Simulation summary

Q: What does r2SCAN+SOC give for a neutral Nb-on-vanadium antisite defect (Nb_{V}) in NbVP in P31m (supercell of 27 atoms)?
A: The density of states within about 0.4 eV of the Fermi level is 0.583 states/eV per atom.

Q: What does HSE06+D3(BJ) give for YInSe3 in P3m1 (remark: doubtful: it includes the strain energy of another functional's geometry)?
A: The energy of formation is -1.38 eV/atom.

Task: estimate the GAM result for Ta on the Nb site (Ta_{Nb}) (site 1 of 3) in Nb2SSe3 in P-6m2 (1/12 substitution).
Answer: density of states within about 0.4 eV of the Fermi level 0.734 states/eV per atom

Q: What does rVV10 give for a free-standing 2D crystal of SnGeSe2 in P2_1/c (1L) (remark: doubtful: it relaxed to a cell whose proportions differ from the given one's by over 8%)?
A: The electron affinity is 3.55 eV.

Q: What does HLE17 give for Mg4ZnSe5 in R3m?
A: The hole mass (harmonic mean over directions) is 0.675 m_e.

Q: What does rVV10 give for a free-standing 2D crystal of MnPt2Se6 in C2/m (2-layer stack)?
A: The net moment is 0.33 μB/atom.

Task: estimate the r²SCAN result for the MgSc2Zn(1 1 0) surface in P4/mmm (4.7 Å thin film).
Answer: computed band gap 0.00 eV

Task: estimate the MS-PBEl result for the Cu2SiSSe2(1 0 0) surface in Cmc2_1 (11.4 Å thin film) (remark: doubtful: it includes the strain energy of another functional's geometry).
Answer: surface energy 0.01 J/m2

Task: estimate the r²SCAN result for the (11-20) surface of AlNbCN in P3m1 (6.4 Å film).
Answer: mean distance to the nearest neighbour 1.917 Å, distance between the film's outermost nuclei 5.034 Å and shortest distance between two atoms 1.827 Å

Q: What does PBEsol give for the (110) surface of VRu3Si2 in P4/mmm (6.2 Å film)?
A: The mean distance to the nearest neighbour is 2.484 Å, the distance between the film's outermost nuclei is 4.263 Å and the shortest distance between two atoms is 2.439 Å.

Task: estimate the MACE-MPA-0 (machine-learned potential) result for NbMoW2 in Imm2.
Answer: bulk modulus 313 GPa

Q: What does r2SCAN+rVV10 give for a neutral K vacancy (Vac_{K}) in KVCl6 in F-43m (supercell of 32 atoms) (remark: doubtful)?
A: The net spin moment of the cell is 1 μB.

Task: estimate the r2SCAN+SOC result for Au on the Pd site (Au_{Pd}) in B2 PdCu (1/16 substitution).
Answer: substitution energy -0.20 eV

Q: What does PBEsol give for silver zinc phosphate in I-4?
A: The mean electronic relative permittivity is 3.155 and the long-wavelength refractive index (mean over directions) is 1.776.

Task: estimate the HSE06 result for Sn on the In site (Sn_{In}) (site 7 of 7) in In7AsSb6 in Cm (1/21 substitution) (remark: doubtful: it includes the strain energy of another functional's geometry).
Answer: substitution energy 0.94 eV

Q: What does LDA give for the Ru3Pt5(1 1 0) surface in P4/mmm (7.7 Å thin film) (remark: doubtful: it includes the strain energy of another functional's geometry)?
A: The surface energy is 3.02 J/m2.

Q: What does HSE06 give for Ti substituting for Ta (site 3 of 3) in Ta5NbN3 in R3 (1 in 20)?
A: The substitution energy is -1.11 eV.

Task: estimate the r2SCAN+SOC result for the CuGeAsSe(11-20) surface in R3m (7.9 Å thin film).
Answer: ionization energy 5.13 eV

Q: What does r²SCAN give for a (11-20)-oriented film of SrLaZn2Si2 (~8 Å thick, indexed on the ordered crystal's axes, outermost La replaced by Y)?
A: The computed band gap is 0.00 eV.

Q: What does PBEsol give for Hf2ZrTi7Zn10 in I4mm?
A: The computed band gap is 0.00 eV.

Q: What does r²SCAN give for Au5Ag6Zn in Immm?
A: The density of states within about 0.4 eV of the Fermi level is 0.259 states/eV per atom.

Task: estimate the PBEsol result for Ge on the Al site (Ge_{Al}) in antiperovskite La3AlN (1/8 substitution).
Answer: substitution energy -0.90 eV

Q: What does PBEsol+D3(BJ) give for a free-standing 2D crystal of Ag2TeCl6 in R-3 (1L)?
A: The hole mass (harmonic mean over directions) is 2.913 m_e.

Q: What does HSE06 give for neutral interstitial N (N_{i}) in SrCa3Zn8 in Cm (supercell of 36 atoms)?
A: The density of states within about 0.4 eV of the Fermi level is 0.400 states/eV per atom.